Calculated properties

With r2SCAN, we obtain for Fr2BaCl4 in I4/mmm a CBM effective mass of 0.43 mₑ.
Calculations on chalcopyrite BeSiN2 (under biaxial strain of +1.5% in the (100) plane) with PBEsol on HSE06 bands with spin–orbit coupling (remark: doubtful) yield a directionally averaged electron mobility at 300 K of 1089 cm²/Vs and an electron mobility μn (avg. in strained plane, T = 300 K) of 1315 cm²/Vs.
Calculations on WB4 in P6_3/mmc with PBEsol yield a ΔEf of -0.3 eV atom⁻¹.
With r2SCAN, we obtain for Ba2GeO4 in Ama2 a frequency of the lowest Γ-point optical mode (negative values denote imaginary frequencies) of 54.19 cm^-1, a mean clamped-ion dielectric constant of 3.344 and a directionally averaged long-wavelength refractive index of 1.829. In the lab, Ba2GeO4 (orthorhombic, Pnma) shows a refractive index of 1.87 (at 589 nm, greatest principal value).
With r2SCAN, we obtain for WRu3Al2 in P4/mmm (+2% biaxial strain in the (100) plane, other dimensions held) a DOS within ~0.2 eV of EF of 0.487 states/eV per atom and a mean in-plane stress σ∥ (positive = tensile) of 10.18 GPa.
With HSE06+BSE, we obtain for barytocalcite BaCaC2O6 a binding energy E_bind of the lowest momentum-direct exciton of 2.518 eV and a refractive index at 589 nm including excitonic effects of 1.744. In experiments on it, the refractive index is 1.525 (barytocalcite, at 589 nm, least principal value).
Calculations on LaSeO3F in P-1 (-3% axial strain in the [001] direction) with r2SCAN yield a volume of 18 Å³/atom.
Calculations on RuPb2 in I4/mcm (P = 3 GPa) with r2SCAN yield a length of lattice vector a of 6.584 angstrom, a c-axis length of 5.873 angstrom, a ρ of 13.45 g cm⁻³, a mean nearest-neighbor separation of 2.862 angstrom, a distance from ruthenium to the closest atom in its first coordination shell of 2.862 angstrom and a d_max from Ru to its first coordination shell of 2.936 angstrom.
With mBEEF, we obtain for Ir2SbAsTe2 in Pm a DOS within ~0.4 eV of EF of 0.074 states/eV per atom.
Calculations on Sr2Sc2O5 in C2/m with r2SCAN yield a frequency of the lowest Γ-point optical mode (negative values denote imaginary frequencies) of 102.8 cm^-1, a mean clamped-ion dielectric constant of 3.730 and a directionally averaged long-wavelength refractive index of 1.931.
Calculations on ScAl2Ga2N5 in R3m with PBEsol yield a frequency of the lowest Γ-point optical mode (negative values denote imaginary frequencies) of 75.61 cm^-1, a mean clamped-ion dielectric constant of 5.750, a directionally averaged long-wavelength refractive index of 2.398 and a birefringence Δn (ne − no) of -0.066.
With SevenNet-0+D3(BJ) (machine-learned potential), we obtain for Rb2KTlI4 in P2/m a ΔEf of -1.6 eV atom⁻¹.
With rVV10, we obtain for C2F6S in P2_1/m (P = 3 GPa) (remark: without LO-TO splitting) a highest-frequency Γ mode without LO–TO splitting of 1781 cm^-1.
With PBEsol+DMFT, we obtain for LaCoC2 in Amm2 a maximum dynamically screened moment of a d shell in the paramagnetic state of 0.158 Bohr magnetons, a largest instantaneous d-shell magnetic moment of 1.448 Bohr magnetons and a ratio of the quasiparticle effective mass to the band mass of 1.288.
With r2SCAN, we obtain for β1-Cu3Al in Fm-3m (remark: without LO-TO splitting) a highest-frequency Γ mode without LO–TO splitting of 301 cm^-1.
With LDA (VWN), we obtain for hcp Au a DOS within ~0.2 eV of EF of 0.298 states/eV per atom and a mean Fermi velocity ⟨vF⟩ of 12.90 10⁵ m/s.
With r2SCAN, we obtain for MgSeO4 in Cmcm a volume of 12 Å³/atom.
Calculations on AgLi4NBr2 in R-3m with PBEsol (remark: doubtful) yield a low-frequency dielectric constant of 12.
Calculations on Co3NiAl8 in Pm-3m with PET-OMat-S (machine-learned potential) yield an aggregate shear-wave velocity VS of 3.307 km/s and a θD from elastic constants of 445.9 K.
Calculations on Ti3Ir2NiAl3 in P-62m with MACE-MPA-0 (machine-learned potential) yield a ΔEf of -0.8 eV atom⁻¹.
Calculations on VIr2Rh in P4/mmm (+2% biaxial strain in the (110) plane) with PET-OMAD-S (machine-learned potential) yield a strain energy of 21.54 meV per atom and a mean in-plane stress σ∥ (positive = tensile) of 12.39 GPa.
Calculations on SrLi2S2 in P-3m1 with LDA (remark: without LO-TO splitting) yield a highest-frequency Γ mode without LO–TO splitting of 406 cm^-1.
With HSE06, we obtain for Sn5SSe2Te2 in R3m (remark: doubtful: this method may have relaxed the cell to another structure than the given one) a calculated Eg^dir of 0.353 eV.
Calculations on ordered SiSe1.75S0.25 in P3m1 with rVV10 yield a hole conductivity effective mass (directional harmonic mean) of 0.413 mₑ, a Voigt–Reuss–Hill shear modulus of 24.24 GPa, a Young's modulus (Voigt–Reuss–Hill average) of 60.42 GPa, a maximum phonon frequency at Γ (simulation cell) of 449.4 cm^-1, a SiS2–SiSe2 mixing energy (P-3m1 endmembers as reference) of 7.475 meV per atom and a Poisson's ratio from the Hill-averaged bulk and shear moduli of 0.246.
With WC, we obtain for Ca2PtAu in P4/mmm a mean Fermi velocity ⟨vF⟩ of 6.775 10⁵ m/s.
With PBEsol, we obtain for Ga4BP4Sb in R3m a K0 of 82 GPa.
Calculations on Ga4SeS5 in Cm with r²SCAN+D3(BJ) yield a hole conductivity effective mass (directional harmonic mean) of 0.602 mₑ, a maximum phonon frequency at Γ (simulation cell) of 394.4 cm^-1 and a Ga2S3–Ga2Se3 mixing energy (Cmc21 endmembers as reference) of 8.394 meV per atom.
Calculations on Cs3TaO2S2 in Imm2 with PBEsol+U yield a CBM effective mass of 0.53 mₑ.
With PBEsol, we obtain for Al2SbAs in P4/mmm (+2.4% uniaxial strain along [110]) a volume of 21 Å³/atom.
With BLYP, we obtain for VNi in Pm-3m a ΔEf of 0.0 eV atom⁻¹.
Calculations on LaPtSb in P63mc with PBEsol yield a DOS within ~0.2 eV of EF of 0.295 states/eV per atom, a Voigt–Reuss–Hill shear modulus of 37.75 GPa, a Young's modulus (Voigt–Reuss–Hill average) of 100.0 GPa, a C11 of 181.6 GPa, a C12 of 116.4 GPa and a C13 of 62.62 GPa.
Calculations on GaAlNAs in Pmn2_1 (cell parameters taken from GaAlNP) with vdW-DF3-opt2 yield a DOS within ~0.2 eV of EF of 0.091 states/eV per atom.